Computed values

hexagonal Ba2Mn2Bi2O (P6_3/mmc, hexagonal) by r2SCAN + spin-orbit coupling => magnetocrystalline anisotropy coefficient 0.75 MJ/m³, magnetocrystalline anisotropy (MCA) 0.46 meV per magnetic atom
hexagonal Sc3Zn4Ge2 (P-62m, hexagonal) by DFT (r2SCAN) => imaginary part of the interband dielectric function at 0.5 eV 24, imaginary part of the interband dielectric function at 0.75 eV 20, imaginary part of the interband dielectric function at 1 eV 25, imaginary part of the interband dielectric function at 1.25 eV 23, imaginary part of the interband dielectric function at 1.5 eV 23, imaginary part of the interband dielectric function at 2 eV 24